| Formula | Case | Theory | Remark | Result |
|---|---|---|---|---|
| single copper atom on free-standing monolayer 1H-MoS₂ with O in place of both S atoms of one column | transition state for permeation through the layer | r2SCAN+rVV10 | - | deformation energy of the sheet 6.34 eV |
| free-standing monolayer h-BN with a Stone-Wales defect and one adsorbed Ni atom | transition state for permeation through the layer | r2SCAN+rVV10 | the atom heals the defect | deformation energy of the sheet 2.56 eV |
| one Kr atom on free-standing graphene with a six-atom hole (one ring) whose 6 rim atoms each carry one H | at the penetration transition state | r2SCAN+rVV10 | - | deformation energy of the sheet 1.29 eV; net spin moment 0.00 μB |
| one V atom on free-standing graphene with a single C vacancy whose 3 rim atoms are replaced by N | at the transition state for passing through | r2SCAN+rVV10 | - | deformation energy of the sheet 2.46 eV |
| one indium atom on an unsupported 1T-phase SnS₂ monolayer with one sulfur vacancy on the upper side | transition state for permeation through the layer | r2SCAN+rVV10 | - | deformation energy of the sheet 3.57 eV |
| single Na adatom on a free-standing h-BN monolayer containing a single N vacancy | transition state for permeation through the layer | r2SCAN+rVV10 | - | deformation energy of the sheet 6.37 eV |
| unsupported defect-free monolayer hexagonal BN carrying a single oxygen atom | at the penetration transition state | r2SCAN+rVV10 | bonds of the sheet break open | deformation energy of the sheet 6.51 eV; net spin moment 0.00 μB |
| one Rh atom on free-standing monolayer 1H-MoTe2 with O in place of one Te of the upper face | at the transition state for passing through | r2SCAN+rVV10 | - | deformation energy of the sheet 2.25 eV |
| single Sn atom on freestanding pristine hexagonal bilayer SiO₂ | transition state for permeation through the layer | r2SCAN+rVV10 | - | deformation energy of the sheet 0.70 eV |
| one W atom on substrate-free monolayer 1H-MoS₂ with a Mo-centred vacancy including three of its first-shell S atoms (cut from the top face) | transition state for permeation through the layer | r2SCAN+rVV10 | - | deformation energy of the sheet 2.45 eV |
| isolated Zr atom on a suspended pristine 1H-MoS₂ monolayer | transition state for permeation through the layer | r2SCAN+rVV10 | - | deformation energy of the sheet 8.49 eV |
| lone magnesium adatom on suspended monolayer 1H-WSe₂ with one oxygen dopant replacing an Se atom of the upper face | transition state for permeation through the layer | r2SCAN+rVV10 | - | deformation energy of the sheet 5.84 eV |
| single V atom on freestanding pristine hexagonal bilayer SiO₂ | transition state for permeation through the layer | r2SCAN+rVV10 | - | deformation energy of the sheet 0.28 eV |
| one Cs atom on free-standing pristine monolayer 1H-WSe2 | at the transition state for passing through | r2SCAN+rVV10 | - | deformation energy of the sheet 8.56 eV |
| one Ru atom on free-standing monolayer 1H-WSe2 with a vacancy of one W and three of its Se neighbours (cut from the upper face) | at the transition state for passing through | r2SCAN+rVV10 | - | deformation energy of the sheet 1.20 eV |
| isolated Ag atom on suspended defect-free single-layer 2H-WSe₂, strained 2% biaxially in tension | transition state for permeation through the layer | r2SCAN+rVV10 | - | deformation energy of the sheet 5.17 eV |